Simulation summary

KRbCdZn2Se4 (space group Cm) by DD-RSH-CAM+SOC => calculated bandgap 2.85 eV
CsLiMgO2 (space group C2/m) by DD-RSH-CAM => calculated Eg (direct) 6.891 eV
LuScAs2O8 (space group I-4m2), +1.5% shear strain between [001] and [100] by r2SCAN (remark: doubtful: two programs disagree under PBEsol) => shortest As nearest-neighbour distance 1.679 Å, first-shell As bond distance (max.) 1.691 Å
Ga3AlAs2Sb2 (space group R3m) by PBEsol (remark: without LO-TO splitting) => top zone-centre optical mode 355 cm⁻¹
10H-SiC (space group P3m1), at 8 GPa by HSEsol => calculated Eg (direct) 4.088 eV [experimental value: SiC (cubic, F-43m) at ambient pressure: smallest direct gap = 6.0 eV (300 K)]
CsNa2RhCl6 (space group R-3), at 6 GPa by SevenNet-0 (machine-learned potential) => mean atomic volume 23.0 Å³/atom
rhombohedral BiFeO3 (space group R3c), -2% biaxial strain in the (10-10) plane by PBEsol => lowest q = 0 optical phonon frequency ν_opt (minus sign if imaginary) 89.77 cm⁻¹
LiZr3 (space group P63/mmc) by PBEsol => bulk modulus 75 GPa